First-principles data

When hexagonal TmRu3B2 (P6/mmm) is calculated with r2SCAN, the ρλ product along the least favorable axis is 13.3 ×10⁻¹⁶ Ω m².
We ran r2SCAN+rVV10 on C10H9ClO3 (P-1) and found that its effective mass of electrons is 4.70 m0.
We ran r2SCAN on tetragonal VMoFe2 (P4/mmm) and found that its elastic shear modulus is 84.7 GPa, its elastic modulus is 217 GPa, its Poisson's ratio σ is 0.28, its density is 8.12 g/cm³, its bulk modulus of elasticity is 167 GPa and its elastic anisotropy (universal index) is 0.11.
When tetragonal TiMnIr6 (P4/mmm) is calculated with r2SCAN, the mean atomic volume is 14.1 Å3/atom.
We ran r2SCAN on tetragonal Hf2ZrMn (P4/mmm) and found that its absorption cross section per particle volume (C_abs/V) for a small sphere immersed in water, 400 to 700 nm is 18 μm²/μm³ and its absorption cross section per particle volume (C_abs/V) for a small sphere immersed in water, 700 to 1350 nm is 4.6 μm²/μm³.
When Li2Ca5F12 (C2/m) is calculated with HSE06, the calculated energy gap is 8.64 eV.
When AgCu3V4O12 (Im-3) is calculated with r2SCAN, the Ag 4d orbital occupancy per atom is 9.9, the DOS-weighted average of E − EF over occupied Ag 4d states is -2.21 eV, the Cu 3d orbital occupancy per atom is 9.3, the DOS-weighted average of E − EF over occupied Cu 3d states is -2.31 eV, the V 3d orbital occupancy per atom is 3.0 and the DOS-weighted average of E − EF over occupied V 3d states is -4.22 eV.
We ran r2SCAN+rVV10 on rhombohedral K3Nd3US8 (R-3m) (remark: 4f levels left out) and found that its energy above hull (E_hull) is 30 meV atom⁻¹, its density is 3.98 g/cm³, its non-4f contribution to the total magnetic moment is 0.00 μB per formula unit and its ΔHf (incl. SOC) is -2.050 eV per atom.
When cubic ScNi3 (Pm-3m) is calculated with r2SCAN, the color coordinate L* is 83, the CIELAB a* is -1, the color parameter b* is 3 and the CIELAB chroma is 3.
When monoclinic KTlCoCl4 (P21/m) is calculated with r2SCAN+U+rVV10, the magnetic moment per atom is 0.00 μB/atom.
When Cs3Bi2Br9 (P-3m1) is calculated with r2SCAN+rVV10, the effective mass of electrons is 0.42 m0.
When orthorhombic ZnMn11O16 (C222) is calculated with r2SCAN+U, the rate of change of the band gap with pressure is -16.4 meV/GPa, the calculated V(dE_g/dV) is 2.34 eV, the fractional change in magnetic moment per fractional change in volume is 0.19 and the bulk modulus of elasticity is 143 GPa.